Calculated properties

Q: What does r2SCAN+rVV10 give for an F atom (bonded to 3 In of the surface) of reacted WF6 (split into F5W (on In and O) and F (on In)) on (111)-oriented bixbyite In2O3 with a bare surface (adsorbate coverage of 0.56 per nm²) (remark: other products may be lower)?
A: The minimum adsorbate–substrate bond length d(F–In) is 2.22 Å, the maximum F–In bond distance to the substrate is 2.31 Å and the height along the surface normal, measured from the adsorbate-free slab's topmost heavy atom is 0.0 Å.